DFT results

At the DFT (r2SCAN) level, Ru at the Σ11 (113)[1-10] symmetric tilt grain boundary in bcc Mo (substituting for Mo 2.0 Å from the boundary plane, one solute atom per 0.99 nm²) (remark: this method missed its lab check) shows a segregation energy from a substitutional site in bulk Mo (negative if bound) of -0.76 eV.